DFT results

We ran r²SCAN on the (10-10) surface plane of YTaC2 (space group R-3m, rhombohedral) (5.6 Å film) and found that its theoretical band gap is 0.00 eV.
When an atomically thin sheet of ordered Mg0.5Zn0.5Cl2 (space group C2/m, monoclinic) (1 layer) is calculated with LDA, the theoretical band gap is 4.33 eV.